DFT results

According to PBEsol, a neutral B vacancy in GdB6 (space group Pm-3m) (28-atom cell) has an average DOS within approximately ±0.4 eV of the Fermi level of 0.424 states/eV per atom, an electron spin polarization in an energy window around EF of -64.72 %, a total spin magnetic moment of the cell of 27.22 Bohr magnetons and a largest local magnetic moment (spin contribution) of 6.657 Bohr magnetons.

According to PBE+D3(BJ), In₃GaSe₄ (space group Pm) has a cell length a of 6.868 angstrom, a lattice parameter b of 3.957 angstrom, a unit-cell parameter c of 16.42 angstrom, a theoretical density of 5.434 g/cm3, an average nearest-neighbor distance of 2.587 angstrom and a lattice angle β of the conventional cell of 90.08 deg.

At the rev-vdW-DF2 level, an isolated sheet of Sn₂Ge₂Se₃Te (space group Pm) (N = 2 layers) shows a theoretical energy band gap of 0.43 eV.

According to LDA, Na₃AsSe₃ (space group P2₁3) (remark: doubtful: it includes the strain energy of another functional's geometry) has a formation energy of -0.77 eV atom⁻¹.